{"compound": "O vacancy near the interface of HfO2/SiO2 on Si(001) (model 2)", "system": "2.8 Å into the amorphous SiO2 from interface 3, the second interface of SiO2 with HfO2, at a site bonded to 2 Si", "method": "r2SCAN", "remark": "one site in one model; shallow levels aren't counted", "q for all EF within the Si band gap [e]": 0.00}